DFT-HSE06 predicts that the (001) surface of Rb3SmP2S8 (space group P21) (ending in Rb over S, from the bulk band edges) (remark: 4f levels left out) has an ionization potential (IP) of 5.13 eV.
DFT-r2SCAN gives the (100) surface of LaNi$_{2}$In intermetallic (space group #51) (half a layer of Ni termination above LaNiIn) a direction-averaged surface stress (tensile positive) of 0.9 N/m.
DFT-r2SCAN gives the (001) surface of scandium cobalt silicide (Sc$_{3}$Co$_{2}$Si$_{3}$) (space group #63) (Sc termination above Co and, on the other side, ScSi termination above Sc) a mean surface excess energy per unit area of 1.63 J m-2 and an azimuthally averaged mean surface stress (tensile > 0) of 1.4 N/m.
DD-RSH-CAM predicts that a vacant S site in ordered Ge$_{0.5}$Si$_{0.5}$S$_{2}$ (space group #82) has a trap level E$_{t}$ − E$_{v}$ (2+/0) of 1.48 eV, a trap depth E$_{c}$ − E$_{t}$ (2+/0) of 2.86 eV, a trap level E$_{t}$ − E$_{v}$ (0/-) of 3.29 eV, a trap depth E$_{c}$ − E$_{t}$ (0/-) of 1.05 eV, a trap level E$_{t}$ − E$_{v}$ (-/2-) of 3.60 eV and a trap depth E$_{c}$ − E$_{t}$ (-/2-) of 0.74 eV.
DFT-r2SCAN gives the (001) surface of lanthanum magnesium germanide (La$_{4}$Mg$_{7}$Ge$_{6}$) (space group #12) (LaMg termination above Ge) a work function Φ of 2.55 eV.
r2SCAN+rVV10 predicts that the C$_{9}$H$_{6}$CoN$_{6}$O$_{2}$(100) surface (space group #12) (N termination above N) has an E$_{cleav}$ of 22.6 meV/Å^2 and a direction-averaged surface stress (tensile positive) of 0.0 N/m.
r2SCAN with HSE06 band edges predicts that a Si interstitial in α-strontium metasilicate (growth conditions giving the lowest defect formation energy) (remark: further charges may be stable) has a formation energy at the VBM for charge state +4 of -9.36 eV, a formation energy at the VBM for charge state +3 of -5.95 eV, a formation energy at the VBM for charge state +2 of -4.11 eV, a formation energy at the VBM for charge state +1 of 0.33 eV and a formation energy at the VBM for charge state 0 of 5.13 eV.
r2SCAN with HSE06 band edges predicts that a substitutional Zr impurity at the Y site in yttrium molybdenum oxide (Y$_{2}$Mo$_{4}$O$_{15}$) (space group #14) (remark: further charges may be stable) has a number of singly occupied orbitals in the +1 charge state of 0.00 and a number of singly occupied orbitals in the 0 charge state of 1.
r2SCAN+rVV10 gives the ordered AlSb$_{0.25}$As$_{0.75}$(210) surface (space group #215) (Al termination above SbAs, from the bulk band edges) an ionization potential (IP) of 5.15 eV.
DFT-r2SCAN predicts that Sr2Cu2HfS5 (space group C2/m) has a shortest Cu–S distance of 2.30 Å, a shortest Hf–S distance of 2.55 Å and a shortest Sr–S distance of 2.93 Å.
DFT-r2SCAN predicts that the cubic perovskite lanthanum titanium trioxide(310) surface (TiO (out of LaTiO) termination above 2 O) has a work function Φ of 2.11 eV.
PBE0 predicts that W on Hf's site next to a vacancy of Hf in HfZrO4 (space group Pc) (an ordered alloy) (remark: the host may rearrange around W_Hf–v_Hf(+1); W_Hf–v_Hf can rearrange into a lower defect; the host may rearrange around v_Hf(-1); v_Hf can rearrange into a lower defect; a level of W_Hf–v_Hf may be missing) has an E$_{bind}$ ($\mathrm{W_{Hf}}^{2+}$ + $\mathrm{Va_{Hf}}^{-}$ → ($\mathrm{W_{Hf}}$-$\mathrm{Va_{Hf}}$)$^{+}$, positive means attraction) of 0.88 eV.